Computed values

1. amorphous Mg0.7Sc0.3O1.15 on monolayer WSe2: r²SCAN with hybrid band edges (remark: a learned potential made the glass; this method failed its lab check) conduction-band offset ΔEc (insulator minus the semiconductor) 2.326 eV, valence-band offset ΔEv (barrier for holes from the semiconductor into the insulator) 1.719 eV